| Formula | Symmetry | Theory | Remark | Result |
|---|---|---|---|---|
| Cu(110) (Fm-3m) deposited on YF3(010) (Pnma) | - | r2SCAN+rVV10 | - | shortest film–substrate distance 2.19 Å; interfacial dipole shift 0.904 eV |
| Fm-3m SrTe(100) on Pm-3m SrTiO3(100) | - | r2SCAN+rVV10 | - | ideal work of separation 0.662 J m-2; shortest film–substrate distance 2.52 Å; interfacial dipole shift 0.202 eV |
| InCo6Ge | P4/mmm | DFT (r2SCAN) | - | epitaxial strain on InP(001) at the optimal symmetry-conserving lattice match 2.8 %; minimum coincidence cell area A_min on InP(001) for misfit up to 2% 175 Å²; ε_misfit for the best simple lattice match to InP(001) without symmetry breaking 2.8 %; misfit strain for the best simple lattice match to InP(001) 2.8 % |
| interface of Ga0.3125In0.6875Sb with Al0.5In0.5Sb, coherently strained to (001)-oriented In0.375Al0.625Sb | - | HSE06 with spin–orbit coupling | - | conduction band offset Ec(In0.5Al0.5Sb) − Ec(In0.6875Ga0.3125Sb) 0.622 eV; valence band offset Ev(In0.6875Ga0.3125Sb) − Ev(In0.5Al0.5Sb) 0.271 eV; computed bandgap of Ga0.3125In0.6875Sb 0.136 eV; computed bandgap of Al0.5In0.5Sb 1.03 eV |
| interface of β-In0.5Al0.5GaO3 with β-Al0.5In0.25Ga1.25O3, coherently strained to (001)-oriented β-Ga2O3 | - | a dielectric-dependent hybrid with spin–orbit coupling | - | conduction band offset Ec(β-Al0.5In0.25Ga1.25O3) − Ec(β-In0.5Al0.5GaO3) 0.206 eV; computed bandgap of β-In0.5Al0.5GaO3 4.81 eV; computed bandgap of β-Al0.5In0.25Ga1.25O3 5.16 eV |
| Amm2 BaTiO3(100) on P-43m Cu3TaS4(100) | - | r2SCAN+rVV10 | - | shortest film–substrate distance 1.86 Å |
| TaB2(10-12) (P6/mmm)/PbO(100) (Pbcm) interface, fit 2 | - | r2SCAN+rVV10 with HSE06 band edges | this method failed a lab check: a barrier's change between two metals on one substrate | ΦBn 0.235 eV; ΦBp 2.66 eV |
| Ta2C(01-11) (P-3m1) deposited on Co2Si(001) (Pnma) | - | r2SCAN+rVV10 | - | ideal work of separation 3.91 J m-2; shortest film–substrate distance 1.87 Å; contact potential difference -0.220 eV |
| YGa2(0001) (P6/mmm)/HfS2(0001) (P-3m1) interface | - | r2SCAN+rVV10 with HSE06 band edges | this method failed a lab check: a barrier's change between two metals on one substrate | ΦBn 0.229 eV; ΦBp 1.62 eV |
| Im-3m W(110) on Cm AlGa3N4(010) [wurtzite (11-20)] | - | r2SCAN+rVV10 | - | shortest film–substrate distance 2.04 Å; interfacial dipole shift 0.742 eV |
| Cs2PbCl6(110) (Fm-3m) on AgLaOS(102) (P4/nmm) | - | r2SCAN+rVV10 with HSE06 band edges | - | valence band offset Ev(Cs2PbCl6) − Ev(AgLaOS) -1.76 eV; conduction band offset Ec(Cs2PbCl6) − Ec(AgLaOS) -1.73 eV |
| P-3m1 CaMg2Sb2(0001) on R-3c GaF3(0001) | - | r2SCAN+rVV10 with HSE06 band edges | - | valence band offset Ev(CaMg2Sb2) − Ev(GaF3) 7.21 eV; conduction band offset Ec(CaMg2Sb2) − Ec(GaF3) 0.621 eV |